crystal & method & remark & Al-Cl distance in the transition state (breaking bond) [Å] & magnitude of the transition state's imaginary frequency (rigid slab) [cm-1] & net Bader charge on the adsorbate in the transition state [e] & zero-point correction to the forward barrier [eV] \\
\hline
AlCl2I* → AlClI* + Cl* step on the (001) face of Al/Cu-terminated η2-CuAl, indexed with b < c < a & rev-vdW-DF2 & the saddle is mainly another motion than the bond's breaking & 4.00 & 12 & -0.86 & -0.02 \\
the reaction AlCl3* → AlCl2* + Cl* on Al/Ru-terminated RuAl(110) & rev-vdW-DF2 & it probably has a faster way to split & 2.43 & 52 & -0.21 & -0.02 \\
the reaction AlCpCl* → Al(Cp)* + Cl* on Al-terminated NiAl(100) & rev-vdW-DF2 & - & 3.10 & 78 & -3.33 & -0.02 \\
the reaction AlClI2* → AlI2* + Cl* on Al-terminated Ni2Al3(10-11) & rev-vdW-DF2 & - & 3.35 & 79 & -1.50 & -0.01 \\